{"formula": "β-BiI", "case": "under uniaxial strain of +1.5% in the [100] direction, other dimensions fixed", "xc": "r2SCAN+D3(BJ)", "⟨d_NN⟩ [Å]": 3.084, "shortest bond length from I to its first coordination sphere [Å]": 3.113, "longest center-to-vertex distance in the I coordination polyhedron [Å]": 3.129}
{"formula": "Fe4 O9 Ta2", "sg": "P-3c1", "case": "(0001)-plane biaxial strain: +1.5%, cell clamped out of plane", "xc": "DFT (PBE)", "⟨d_NN⟩ [Å]": 2.013, "shortest bond length from Ta to its first coordination sphere [Å]": 1.927, "longest center-to-vertex distance in the Ta coordination polyhedron [Å]": 2.153}
{"formula": "MgZnSSe", "sg": "P3m1", "case": "+2% biaxial strain in the (0001) plane, other dimensions held", "xc": "DFT (PBE)", "⟨d_NN⟩ [Å]": 2.476, "shortest bond length from Mg to its first coordination sphere [Å]": 2.481, "longest center-to-vertex distance in the Mg coordination polyhedron [Å]": 2.616}
{"formula": "Si2 Ta1", "sg": "I4/mmm", "case": "fixed WSi2 cell", "xc": "DFT (PBE)", "⟨d_NN⟩ [Å]": 2.608, "average Ta-site bond length (10 nearest neighbors) [Å]": 2.632}
{"formula": "In1 Na1 O8 W2", "sg": "P2", "case": "fixed CuInW2O8 cell", "xc": "DFT (PBEsol)", "⟨d_NN⟩ [Å]": 1.890, "average Na-site bond length (6 nearest neighbors) [Å]": 2.239}
{"formula": "Cr1 Cu1 O2", "sg": "C2/m", "case": "under uniaxial strain of +2.4% in the [001] direction, other dimensions fixed", "xc": "DFT (PBEsol)", "⟨d_NN⟩ [Å]": 1.904, "shortest bond length from O to its first coordination sphere [Å]": 1.877, "longest center-to-vertex distance in the O coordination polyhedron [Å]": 1.988}
{"formula": "O2 Ti1", "sg": "Pca21", "case": "fixed HfO2 cell", "xc": "DFT (PBEsol)", "remark": "doubtful", "⟨d_NN⟩ [Å]": 1.869}
{"formula": "Ga1 In3 Se4", "case": "2D sheet, +4.8% in-plane uniaxial strain perpendicular to the shortest lattice vector, other dimensions fixed", "xc": "DFT (PBE)", "⟨d_NN⟩ [Å]": 2.631, "distance between the outermost atomic planes [Å]": 5.246, "shortest bond length from Se to its first coordination sphere [Å]": 2.555, "longest center-to-vertex distance in the Se coordination polyhedron [Å]": 2.761}
{"formula": "CsCl-type RuAl", "case": "fixed RuGa cell", "xc": "DFT (PBE)", "⟨d_NN⟩ [Å]": 2.623, "average Al-site bond length (8 nearest neighbors) [Å]": 2.623}
{"formula": "Al1 In1 N8 Sc6", "sg": "Pmmm", "case": "under uniaxial strain of +1.5% in the [100] direction, other dimensions fixed", "xc": "DFT (PBE)", "⟨d_NN⟩ [Å]": 2.198, "shortest bond length from Al to its first coordination sphere [Å]": 2.173, "longest center-to-vertex distance in the Al coordination polyhedron [Å]": 2.200}
{"formula": "Bi4 Cd1 O12 Zn1", "sg": "Pm", "case": "(100)-plane biaxial strain: +1.6%, cell clamped out of plane", "xc": "DFT (PBE)", "⟨d_NN⟩ [Å]": 2.142, "shortest bond length from Zn to its first coordination sphere [Å]": 2.078, "longest center-to-vertex distance in the Zn coordination polyhedron [Å]": 2.281}
{"formula": "Al1 Ga1 In2 P4", "sg": "I-4", "case": "(100)-plane biaxial strain: +2%, cell clamped out of plane", "xc": "DFT (PBEsol)", "⟨d_NN⟩ [Å]": 2.441, "shortest bond length from Ga to its first coordination sphere [Å]": 2.397, "longest center-to-vertex distance in the Ga coordination polyhedron [Å]": 2.398}